Simulation summary

DFT-r2SCAN gives the (111) surface of FeAl (Pm-3m) (16.4 Å slab, relaxed in the 1×1 cell, cut between atomic planes 0.82 Å apart, with Fe outermost on one side and Al on the other, on the side cut with Al outermost, for the Fe atom 0.79 Å below the outermost atom) (remark: a lower, probably false magnetic state was set aside) an outward displacement from the bulk site of -0.01 Å, a lateral displacement from the bulk site of 0.00 Å, a Bader charge of -1.99 e and a shortest Fe-Al distance of 2.451 Å.

DFT-PBEsol gives the [112̄]-oriented open step on the titanium-terminated (111) face of TiN (Fm3̄m) (unreconstructed, one layer high, from the vicinal (375) surface with terraces 7.4 Å wide, lowest-energy edge termination in PBEsol at midway chemical potentials, whose least coordinated atom is Ti with 3 neighbours, with 1 more N atom per period than the crystal and its terraces would have, mean over the Ti atoms with 3 neighbours within 2.53 Å) an outward displacement from the bulk site (normal to the vicinal surface) of -0.15 Å, a mean change in its bond lengths from the bulk of -5.4 % and a centre of its occupied d states (relative to the Fermi level) of -2.72 eV.

DFT-r2SCAN predicts that the (0001) facet of TiSi₂ (P6₂22) (crystal structure C40, slab thickness 19.7 Å, surface cell 1×1 (relaxed), layer spacing at the cut 2.19 Å, Ti+Si termination on each side, Ti site 2.21 Å below the top atom) has an outward displacement from the bulk site of 0.00 Å, a lateral displacement from the bulk site of 0.00 Å, a Bader charge of 1.22 e and a shortest Ti-Si distance of 2.553 Å.

DFT-r2SCAN gives the (0 0 1) facet of TiO₂ (I4₁/amd) (anatase structure, 19.2 Å slab, relaxed in the 1×1 cell, cut between atomic planes 1.58 Å apart, with O outermost on both sides, for the outermost O atom) an outward displacement from the bulk site of 0.09 Å, a lateral displacement from the bulk site of 0.19 Å, a Bader charge of -1.09 e and a shortest O-Ti distance of 1.737 Å.

DFT-PBEsol predicts that a kink in a ledge lying along [11̄1] on the (110) surface plane of Ta (Im3̄m) (non-reconstructed (17 14 5̄) vicinal slab, 12.3 Å kink separation, 9.6 Å terrace width, mean for 8-coordinate tantalum atoms counting bonds up to 3.41 Å) has an outward displacement from the bulk site (normal to the vicinal surface) of -0.23 Å, a mean change in its bond lengths from the bulk of -3.1 % and a centre of its occupied d states (relative to the Fermi level) of -1.54 eV.

DFT-PBEsol predicts that the step running along the [010] direction on the (100) facet of Co (Fm3̄m) (unreconstructed monolayer-high step modeled by a (501) vicinal slab with 8.7 Å terraces, site-averaged over Co having 8 neighbors within a radius of 2.94 Å) has an outward displacement from the bulk site (normal to the vicinal surface) of -0.05 Å, a mean change in its bond lengths from the bulk of -1.1 %, a centre of its occupied d states (relative to the Fermi level) of -2.06 eV and an atomic magnetic moment of 1.80 μB.

DFT-r2SCAN predicts that the (0 0 1) facet of TaP (I4₁md) (NbAs-type structure, 17.1 Å slab, relaxed in the 1×1 cell, cut between atomic planes 1.90 Å apart, with Ta outermost on one side and P on the other, on the side cut with Ta outermost, for the outermost P atom) (remark: r2SCAN probably overstates the clean faces' magnetism; the clean faces are a reconstruction, which may need heat to form) has an outward displacement from the bulk site of 0.75 Å, a lateral displacement from the bulk site of 1.66 Å, a Bader charge of -1.17 e and a shortest P-Ta distance of 2.524 Å.

DFT-PBEsol predicts that a kink in the step along [011] on the (100) surface of Al (Fm-3m) (unreconstructed, from the vicinal (11 -2 1) surface with kinks 8.5 Å apart and terraces 10.4 Å wide, for the Al atom with 6 neighbours within 3.41 Å) has an outward displacement from the bulk site (normal to the vicinal surface) of -0.15 Å and a mean change in its bond lengths from the bulk of -2.7 %.